First-principles data

wurtzite AlN (P63mc), Sc on Al's site next to interstitial H, net spin 1 μB at charge 0 and 0 μB at charge -1 by DD-r²SCAN (remark: one charge is never the lowest (negative U); such values missed their lab check) -> Eem for electron capture at q = 0 (vertical, if radiative) 2.70 eV, vertical optical transition energy for electron ionization at q = -1 5.23 eV, vertical photoluminescence energy for hole capture at charge -1 1.42 eV, vertical photoionization energy for hole emission from charge state 0 3.95 eV
4H-silicon carbide, (N_C–v_C) defect complex, C h site and C k site, spin polarization 0 μB at q=+3, 1 μB at q=+2, metastable atomic arrangement at q=+2 by DD-r²SCAN (remark: the pair isn't bound at some charges; such values missed their lab check) -> Eem for electron capture at q = +3 (vertical, if radiative) 1.69 eV, vertical optical transition energy for electron ionization at q = +2 2.88 eV, vertical photoluminescence energy for hole capture at charge +2 0.63 eV, vertical photoionization energy for hole emission from charge state +3 1.82 eV
C (Fd-3m), Pt on C's site, net spin 0 μB at charge +2 and 1 μB at charge +1 by hybrid DFT (HSE06) (remark: such energies were too low in their lab check) -> Eem for electron capture at q = +2 (vertical, if radiative) 3.85 eV, vertical optical transition energy for electron ionization at q = +1 4.40 eV, vertical photoluminescence energy for hole capture at charge +1 0.90 eV, vertical photoionization energy for hole emission from charge state +2 1.44 eV